DFT results

Task: estimate the DFT-HSE06 result for a substitutional Rh impurity at the Al site in ordered In0.5Al0.5P in P-4m2 (remark: a lower state may be missing).
Answer: ZPL (e⁻ capture at q = 0) 1.18 eV, E_rel (e⁻ capture at q = 0) 0.20 eV, ⟨ħω⟩ (e⁻ capture, initial q = 0) 37 meV, Huang–Rhys factor (lower bound) for electron capture in the 0 charge state 5.4, classical barrier for electron capture by multiphonon emission at a center of charge 0 1.22 eV and Eem (radiative e⁻ capture, initial charge 0) 0.98 eV